Computed values

Formula & Symmetry & Case & Theory & Remark & Result \\
\hline
c-Si & - & substitutional Co dopant (Co_Si), charge -2, spin 3/2, about Td symmetry, nucleus: Co with 4 Si at 2.31 Å, part of the defect and with the most spin & r2SCAN on HSE06 geometries & not checked against measurements; sensitive to the k-mesh & quadrupole coupling eQVzz/h of ⁵⁹Co 0.00 MHz \\
4H-SiC & P6₃mc & Co interstitial defect (Coᵢ), 4H polytype, charge 0, spin 1/2, about Cs symmetry, nucleus: Co with 4 C at 1.94 to 2.03 Å and 6 Si at 2.20 to 2.32 Å, part of the defect and with the most spin & DFT-HSE06 & not checked against measurements; this charge is never the stable one & quadrupole coupling eQVzz/h of ⁵⁹Co 120 MHz; field-gradient asymmetry η 0.79 \\
β-Ga₂O₃ & - & Co-for-Ga substitution (Co_Ga), charge +1, spin 1/2, on the Ga site with 6 O at a mean 2.00 Å, about Cs symmetry, nucleus: Co with 6 O at 1.84 to 1.95 Å, part of the defect and with the most spin & DD-PBE0 on HSE06 geometries & not checked against measurements & quadrupole coupling eQVzz/h of ⁵⁹Co -130 MHz \\